Calculated properties

1. thermal ALD of ScSi with consecutive ScI3, SiHCl3 and H2 exposures on Sc/Si-terminated ScSi(010), axis setting c < a < b, doses: 10 Pa for 2 s then 100 Pa for 10 s then 100 Pa for 10 s, with 5 s purges: a mean-field microkinetic model on rev-vdW-DF2 (worse than guessing on published processes) (remark: this model missed its lab check; the model has no silicide that is richer in Si; some by-products' volatility is assumed; no growth of ScSi, with solid ScCl3 favoured; that may be false, as this functional puts deposition too far uphill; growth may be false, as a reactant would probably just condense) net Sc atom uptake per ALD cycle at 100 °C 0.00 atoms/nm², net Sc atom uptake per ALD cycle at 200 °C 0.00 atoms/nm²